Calculations on the Ru_W defect in 2H-tungsten telluride (25% Ru) with LDA (remark: doubtful: the moment doesn't fit the electron count, so bands are partly filled on this k-mesh) yield a total spin magnetic moment of the cell of 0.617 Bohr magnetons and a largest single-site spin moment (m_max) of 0.427 Bohr magnetons.